DFT results

Crystal & Symmetry & Theory & Remark & Result \\
\hline
KTaO3/BaSn0.25Ti0.75O3 interface, coherently strained to (001)-oriented Ba0.5Pb0.5Zr0.5Ti0.5O3 & - & a dielectric-dependent hybrid + spin-orbit coupling & - & hole barrier from the first layer into the second 0.0459 eV; calculated first layer's gap 3.61 eV; calculated second layer's gap 3.43 eV \\
Au (110) (Fm-3m) on top of Sr2Si (010) (Pnma), coincidence cell 2 & - & r2SCAN+rVV10 & - & shortest distance across 2.37 Å; interface dipole 2.23 eV \\
LaSi2 on InAs(110) & - & r2SCAN & - & interface energy -0.315 J/m² \\
Ru/InGaAs2 (001) interface & - & r2SCAN & - & interface energy 1.26 J/m² \\
Cu-doped Pt at 900 K & - & r2SCAN & - & free energy of segregation to grain boundaries 0.132 eV; segregation energy at the deepest site -0.037 eV; volume added per dissolved atom -3.27 Å³ \\
Bi2In4S9 (101) (P21/m) on top of Si (111) (Fd-3m), coincidence cell 3 & - & r2SCAN+rVV10 & - & shortest distance across 2.17 Å \\
Mo2GaC (0001) (P63/mmc) on top of HfTe2 (0001) (P-3m1) & - & r2SCAN+rVV10 & - & work of separation 1.70 J/m²; shortest distance across 2.69 Å; contact potential -0.0454 eV \\
ZnCd2S3 & Imm2 & r2SCAN & - & formation energy -0.85 eV/atom \\
film of Ru (0001) (P63/mmc) on Ba2HfS4 (001) (I4/mmm) & - & r2SCAN+rVV10 with HSE06 band edges & this method failed a lab check: a barrier's change between two metals on one substrate & electron barrier -0.957 eV; hole barrier 2.58 eV \\
LuTaO4 (010) (P2/c)/WSe2 (0001) (P63/mmc) & - & r2SCAN+rVV10 with HSE06 band edges & - & valence offset (film less substrate) -3.89 eV; conduction offset (film less substrate) 0.406 eV \\
YP (100) (Fm-3m) on top of IrGe4 (10-10) (P3121) & - & r2SCAN+rVV10 & - & work of separation 1.43 J/m²; shortest distance across 2.38 Å; contact potential -0.643 eV \\
HfZr & P-6m2 & r2SCAN & - & formation energy 0.01 eV/atom \\
Pr2O2S (0001) (P-3m1) on top of CuInSe2 (101) (I-42d) & - & r2SCAN+rVV10 & - & work of separation 0.536 J/m²; shortest distance across 2.11 Å; interface dipole -0.940 eV \\
Pd (100) (Fm-3m) on top of Bi2O3 (10-1) (P21/c) & - & r2SCAN+rVV10 & - & shortest distance across 2.11 Å; interface dipole 0.992 eV \\
film of VNi3 (112) (I4/mmm) on PbSe (111) (Fm-3m) & - & r2SCAN+rVV10 with HSE06 band edges & this method failed a lab check: a barrier's change between two metals on one substrate & hole barrier 0.861 eV \\
R-3m Sr3V2O8(01-12) on Pm-3m SrTiO3(110) & - & r2SCAN+rVV10 & - & work of separation 1.35 J/m²; shortest distance across 2.14 Å; interface dipole -0.477 eV \\